{"formula": "FeMg2O4", "sg": "Cmmm, #65", "case": "parallel (FM) spin order", "xc": "HSE06", "largest on-site spin moment [Bohr magnetons]": 2.046}
{"formula": "C7H6FN3O4S2", "sg": "P1", "case": "-1.2% biaxial strain in the (001) plane", "xc": "HSE06+BSE", "lowest direct exciton binding energy [eV]": 1.646, "lowest bright exciton energy [eV]": 3.272, "refractive index at 589 nm including excitonic effects": 1.875}
{"formula": "manganese silicon nitride", "sg": "P6_3/mmc, #194", "case": "same cell size and shape as MnCN2", "xc": "PBEsol+DMFT", "largest lasting magnetic moment of any d shell in the paramagnetic regime [Bohr magnetons]": 3.519, "largest instantaneous d-shell magnetic moment [Bohr magnetons]": 3.715}
{"formula": "ε-Fe3Ge", "case": "uniaxial strain ε = +2.4% along [0001]", "xc": "r²SCAN-L", "total magnetic moment per atom [μ_B/atom]": 1.66, "measured": "unstrained Fe3Ge (ε (hexagonal), P63/mmc): saturation moment per atom = 1.65 μB"}
{"formula": "AsGa2In2P3", "sg": "P3m1, #156", "xc": "PBEsol", "atomic volume [Å³ per atom]": 23.3}
{"formula": "Cd4Zn4Se7Te", "sg": "Pmm2", "xc": "mBJ", "harmonic mean of the directional hole effective masses [m_0]": 0.427}
{"formula": "In5LuRh", "sg": "P4/mmm, #123", "xc": "LDA+U+SOC", "near-Fermi-level density of states (DOS, window half-width ≈ 0.2 eV) [states/eV per atom]": 0.325}
{"formula": "As3Ir4Lu2Mn", "sg": "P-4m2, #115", "xc": "PBEsol+DMFT", "remark": "not the ground state", "largest lasting magnetic moment of any d shell in the paramagnetic regime [Bohr magnetons]": 2.824, "largest instantaneous d-shell magnetic moment [Bohr magnetons]": 3.152}
{"formula": "ReV", "sg": "P2_1/m, #11", "xc": "PBEsol+DMFT", "largest lasting magnetic moment of any d shell in the paramagnetic regime [Bohr magnetons]": 0.114, "largest instantaneous d-shell magnetic moment [Bohr magnetons]": 1.804, "quasiparticle mass enhancement": 1.138}
{"formula": "InNSc2Y", "sg": "P4/mmm, #123", "xc": "PBEsol", "formation energy per atom [eV per atom]": -1.18}
{"formula": "Sc2Ge3S3Te3", "sg": "R3m", "xc": "LDA", "remark": "doubtful: it includes the strain energy of another functional's geometry", "formation energy per atom [eV per atom]": -0.75}
{"formula": "HfMgMn2O6", "sg": "R3, #146", "xc": "PBEsol", "formation energy per atom [eV per atom]": -2.46}